Formula & System & Method & Remark & Anion relaxation energy (E_relaxed − E_neutral geometry) [eV] \\
\hline
gaseous ZrI3 & name: zirconium triiodide & ωB97M-V//ωB97X-D3(BJ) & a ground state's spin is unsure & -0.36 \\
gaseous TiHCl2 & name: dichlorohydridotitanium & ωB97M-V//ωB97X-D3(BJ) & - & -0.32 \\
gaseous MoS2 & name: molybdenum disulfide & ωB97M-V//ωB97X-D3(BJ) & - & -0.36 \\
gaseous Mo(OAc)2 & name: bis(acetato)molybdenum & ωB97M-V//ωB97X-D3(BJ) & a ground state's spin is unsure & 0.04 \\
gaseous IrOBr & name: bromooxoiridium & ωB97M-V//ωB97X-D3(BJ) & a ground state's spin is unsure & -0.14 \\
gaseous Mo(EtCp)(CO)2 & name: dicarbonyl(ethylcyclopentadienyl)molybdenum & ωB97M-V//ωB97X-D3(BJ) & - & -0.21 \\
gaseous HfCl(NH3) & name: amminechlorohafnium & ωB97M-V//ωB97X-D3(BJ) & a ground state's spin is unsure; more diffuse functions might bind the anion more & -0.03 \\
gaseous PtO3 & name: platinum trioxide & ωB97M-V//ωB97X-D3(BJ) & - & -0.17 \\
gaseous CoF(CO)2 & name: dicarbonylfluorocobalt & ωB97M-V//ωB97X-D3(BJ) & spin-contaminated & -0.28 \\
gaseous In(NEtMe)2 & name: bis(ethylmethylamido)indium & ωB97M-V//ωB97X-D3(BJ) & - & -0.48 \\
gaseous RhBr2 & name: rhodium dibromide & ωB97M-V//ωB97X-D3(BJ) & - & -0.12 \\
gaseous NiOBr & name: bromooxonickel & ωB97M-V//ωB97X-D3(BJ) & - & -0.02 \\
gaseous TiClI & name: chloroiodotitanium & ωB97M-V//ωB97X-D3(BJ) & a ground state's spin is unsure & -0.20 \\
gaseous Mo(O)H & name: hydridooxomolybdenum & ωB97M-V//ωB97X-D3(BJ) & a ground state's spin is unsure & -0.09 \\
gaseous ReO(NH2) & name: amidooxorhenium & ωB97M-V//ωB97X-D3(BJ) & a ground state's spin is unsure & -0.20 \\
gaseous Co(allyl)(CO) & name: (allyl)(carbonyl)cobalt & ωB97M-V//ωB97X-D3(BJ) & - & -0.44 \\
gaseous NbF5(PH3) & name: pentafluoro(phosphine)niobium & ωB97M-V//ωB97X-D3(BJ) & - & -0.84 \\
gaseous Al(SH) & name: (sulfanyl)aluminium & ωB97M-V//ωB97X-D3(BJ) & more diffuse functions might bind the anion more & -0.08 \\
gaseous NbO2 & name: niobium dioxide & ωB97M-V//ωB97X-D3(BJ) & spin-contaminated & -0.04 \\
gaseous RuI2(CO) & name: carbonyldiiodoruthenium & ωB97M-V//ωB97X-D3(BJ) & - & -0.11 \\